InGaZnO4 (amorphous, quench rate = 3 K/ps), O atom (bonded to 1 In and 2 Ga; 2.76 Å from the defect) at interstitial H (charge -1; as H on metal; nearest metals In at 1.8 Å, Ga at 2.7 Å, Zn at 2.9 Å, Ga at 2.9 Å and In at 2.9 Å)
functional: LAK on r2SCAN geometries
remark: such values missed their lab check; a learned potential made the glass; usually not the lowest form at this charge; includes a lasting rearrangement of the glass
C_Q(¹⁷O): 4.67 MHz